Computed values

Hf5Ga2Si3 (R-3m, rhombohedral); DFT-PBEsol; formation energy per atom: -0.43 eV/atom
L12 CrPd3 (Pm-3m); PET-OMat-S (machine-learned potential); formation energy per atom: -0.09 eV/atom
Mg6TeSe5 (C2/m); DFT-PBEsol; formation energy per atom: -1.17 eV/atom
SrBi2O4 (C2/m, monoclinic); vdW-DF2 (remark: doubtful: it includes the strain energy of another functional's geometry); formation energy per atom: -1.93 eV/atom